r2SCAN with HSE06's shift predicts that amorphous Ta50Ti35Pb15 oxide (remark: a learned potential made the glass) has a theoretical Tauc band gap of 4.13 eV and a n(633 nm) of 2.225.